Computed values

Q: What does DFT-PBEsol give for Ba3SrO3 (R3m)?
A: The E_f is -2.17 eV/atom.

Task: estimate the DFT-PBEsol result for Ta2Ge (I4/mcm).
Answer: E_f -0.34 eV/atom

Task: estimate the r2SCAN+SOC result for ZrPd4Pt4 (Cm).
Answer: E_f -0.50 eV/atom

Task: estimate the DFT-PBEsol result for Ti8Pb3Ge (Imm2).
Answer: E_f -0.22 eV/atom

Q: What does DFT (LDA) give for HfSn4Se9Te (P3m1)?
A: The E_f is -0.49 eV/atom.

Task: estimate the DFT (LDA) result for Ti2N2S (P-3m1).
Answer: E_f -1.72 eV/atom

Q: What does DFT-PBEsol give for Ba2AgO3 (Immm)?
A: The E_f is -1.93 eV/atom.

Q: What does MS2 give for LiPbF3 (R3m) (remark: doubtful: it includes the strain energy of another functional's geometry)?
A: The E_f is -2.44 eV/atom.

Task: estimate the RPA@r2SCAN result for NiCu4 (I4/m).
Answer: E_f 0.01 eV/atom

Q: What does AM05 give for Co5Al4Pb (P4/mmm)?
A: The E_f is -0.33 eV/atom.

Q: What does DFT (LDA) give for InGa3P2Sb2 (P-4m2)?
A: The E_f is -0.18 eV/atom.

Q: What does DFT-HSE06 give for BiFeO3 (Pm) (remark: not the ground state)?
A: The E_f is -1.40 eV/atom.